First-principles data

r2SCAN run on rhombohedral ScRbTe2(10-11) surface (R-3m, rhombohedral) finished: E_surf = 0.33 J/m2
r²SCAN+U run on trirutile Cr2TeO6(100) surface finished: E_surf = 1.69 J/m2
r²SCAN+rVV10 run on orthorhombic GaMg6Ge2(001) surface (Immm, orthorhombic) finished: E_surf = 0.92 J/m2
r2SCAN run on orthorhombic CoVNb(101) surface (Amm2, orthorhombic) finished: E_surf = 2.87 J/m2
r2SCAN run on cubic PtGe2 (platinum digermanide) (Fm-3m, cubic), (111) face finished: E_surf = 0.66 J/m2
r2SCAN run on cubic ordered In0.75Al1.25O3(110) surface (Ia-3d, cubic) finished: E_surf = 2.07 J/m2
r²SCAN+rVV10 run on orthorhombic ZnMg2Te3(010) surface (Cmc21, orthorhombic) finished: E_surf = 0.41 J/m2
r2SCAN run on orthorhombic BeW2B(102) surface (Amm2, orthorhombic) finished: E_surf = 3.54 J/m2
r2SCAN run on monoclinic Ag2P3(010) surface (C2/m, monoclinic) (remark: may be polar) finished: E_surf = 0.87 J/m2
r2SCAN run on orthorhombic Sc5Si6(131) surface (Cmmm, orthorhombic) finished: E_surf = 1.17 J/m2
r2SCAN run on Mg(BrO3)2·H2O (P21/c), (10-2) surface (remark: perhaps lowered by a distortion) finished: E_surf = 0.24 J/m2
r2SCAN run on tetragonal OsZr3(112) surface (I-42m, tetragonal) finished: E_surf = 1.79 J/m2
r2SCAN run on monoclinic Au2Y5(20-1) surface (C2/c, monoclinic) finished: E_surf = 1.15 J/m2
r2SCAN run on trigonal ordered YMg0.5Zn1.5(10-10) surface (P-3m1, trigonal) finished: E_surf = 1.21 J/m2
r2SCAN run on tetragonal Ni2SmGe2(103) surface (I4/mmm, tetragonal), spin-paired calculation finished: E_surf = 1.21 J/m2
r²SCAN+rVV10 run on tetragonal GaCu3Te4(114) surface (I-42m, tetragonal) finished: E_surf = 0.59 J/m2